Calculated properties

When a single Cl-for-O substitution in an amorphous oxide with cation composition In:Ga:Zn = 2:2:1 (nearest neighbors of the original O atom: Ga (1.93 Å), In (2.09 Å), Zn (2.15 Å), In (2.15 Å), E_F = E_C, vs. ½Cl₂ and ½O₂) is calculated with HISS (remark: a learned potential made the glass; not checked against measurements; one site in one model), the energy of formation for charge state +1 is 2.74 eV.

We ran r2SCAN on Co (P63/mmc) (in tension along [2-1-13], other stresses relaxed) (remark: past the first instability in PBEsol) and found that its tensile Cauchy stress σ at a strain of 8.1% is 10.4 GPa, its tensile Cauchy stress σ at a strain of 8.8% is 9.84 GPa and its tensile Cauchy stress σ at a strain of 10% is 9.07 GPa.

When the reaction Si3H8* → SiH3SiHSiH3* + H* on Si-terminated NbSi2(10-12) precovered with 7.8 CH3O per nm² (1.53 nm² cell) is calculated with harmonic transition-state theory on optB88-vdW//rev-vdW-DF2 (remark: the same calculation in rev-vdW-DF2 missed its lab check on clean surfaces' barriers; the surface itself rearranges; the layer rearranges into a higher form than its reference, and a lower one may exist; the barrier may be too low, as DFT didn't follow the whole path), the log10 of the reverse rate constant in s⁻¹ at 300 °C, per site at unit coverages is 8.0.

When N on O's site next to Sn on In's site in InGaZnO4 (P2/m) (with its cations ordered, on the In site with 6 O neighbours at a mean 2.19 Å and the O site with 3 In + 1 Zn neighbours at a mean 2.12 Å, net spin 2 μB at charge +2 and 1 μB at charge +1, in a metastable form at charge +1) is calculated with HSE06 (remark: one charge is never the lowest (negative U); the pair isn't bound at some charges; such values missed their lab check), the FWHM at 0 K of the luminescence from electron capture by a centre of charge +2 is 0.47 eV.

We ran RPBE//r²SCAN+rVV10 on the etch step (*Si)2(*SiBr)SiBr + F2(g) → (*Si)2SiBrF + *SiBrF (F2 breaking the Si-Si dimer bond) on (100) silicon with a 2×1 dimer reconstruction and every dimer atom singly Br-terminated (simulation box with 1.18 nm² in-plane area) (remark: not checked against measurements) and found that its pre-reaction adsorption energy (negative = favorable) is 0.00 eV, its reaction energy ΔE_r (product relative to isolated reactants) is -5.01 eV and its reaction energy from separated reactants to product at the most favorable site found is -5.02 eV.

We ran PBEsol on r²SCAN+rVV10 geometries on a slab model of the monoclinic HfO₂ (001) surface (P21/c, free-standing, 6 cation layers) (2×1, bare, 1 Ce for Hf per cell (53 Å²), dopants in the cation layer just beneath the outermost one) (remark: the same calculation in r2SCAN+rVV10 missed its lab check) and found that its segregation energy of cerium relative to the middle of the film, negative if favourable is -0.122 eV per Ce.

When Si on C's site next to interstitial O in 4H-SiC (P63mc) (4H polytype, charge -1, spin 1/2, on the hexagonal site of C, about Cs symmetry, nucleus: Si with 4 C at 1.88 to 1.89 Å, 4.89 Å from the atom with the most spin) is calculated with HSE06 (remark: this charge is never the stable one; the isotropic part lacks core polarization), the ²⁹Si principal hyperfine coupling constant (smallest in magnitude) is -23.7 MHz, the ²⁹Si A-tensor principal component of second-largest magnitude is -24.3 MHz and the silicon-29 hyperfine interaction along the principal axis of strongest coupling is -30.6 MHz.

We ran rev-vdW-DF2 on CH₃OH* → CH₂OH* + H* on Rh(211) at an hfac precoverage of 1.7 nm⁻² (1.78 nm² cell, hfac: hexafluoroacetylacetonate) (remark: this method missed its lab check on clean surfaces' barriers; the layer has a lower arrangement that the search missed; the layer rearranges into a higher form than its reference, and a lower one may exist; the search may have missed a lower arrangement of the layer; the clean surface's cell may differ in width) and found that its ΔΔE_TS (covered − clean, each vs. gas phase) is -0.29 eV.

We ran G0W0@ωB97X-D3(BJ)//ωB97X-D3(BJ) on gaseous Sc(MeCp)2 (name: bis(methylcyclopentadienyl)scandium) (remark: not checked against measurements) and found that its binding energy of the occupied level numbered 19 from the HOMO, degenerate sets counted once is 26.4 eV, its binding energy of the occupied level numbered 20 from the HOMO, degenerate sets counted once is 35.3 eV and its binding energy of the occupied level numbered 21 from the HOMO, degenerate sets counted once is 36.3 eV.

We ran PBEsol on B3-type AlN with cation-site occupancies of 25% Be and 25% Zr (cell and ions relaxed to zero stress, single Al₂₄Be₁₂Zr₁₂N₄₈ SQS cell) (remark: not checked against measurements) and found that its energy relative to the rock salt phase is -27.2 meV per formula unit.

When W(NtBu)2(NMe2)2 adsorbed on Ge(100)-(2×1), with one Cl on each dimer atom (adsorbed as the whole molecule, 0.39 per square nanometre) is calculated with RPBE-D3//r²SCAN+rVV10 (remark: not checked against measurements; the gap nearly closes, so it's sensitive to the cell and method), the adsorption energy (negative if bound) is -0.57 eV.

We ran HISS on a Si dangling bond (backed by three Si) with P in place of the Si near the interface of HfSiO4 on Si(001) (0.7 Å into the Si from interface 1, the upper (001) face of Si against HfSiO4) (remark: one site in one model; shallow levels aren't counted) and found that its q for all E_F within the Si band gap is 0.00 e.